HSE06 ΔSCF on r2SCAN geometries gives an In atom (with a share of the trapped electrons; neighbours O at 2.16, 2.21, 2.32 and 2.33 Å; nearest metal Zn at 2.73 Å; 1.9 Å from the defect) at an O vacancy (charge 0; the missing O was bonded to 2 In, 1 Ga and 1 Zn; nearest metals In at 1.9 Å, Zn at 2.0 Å, Ga at 2.0 Å, In at 2.1 Å and Zn at 3.3 Å) in InGaZnO4 (amorphous) (remark: not checked against measurements; a learned potential made the glass) a core-level In 3d binding-energy shift (relative to its element's mean in the defect-free film) of -0.07 eV.